Simulation summary

At the LDA level, Co$_2$RuTa [P4/mmm] shows a lowest zone-center optical phonon frequency (negative if imaginary) of 142.8 cm⁻¹. At the WC level, ilmenite-type LiNbO3 [R-3] (at 12 GPa) shows a lowest zone-center optical phonon frequency (negative if imaginary) of 177.2 cm⁻¹.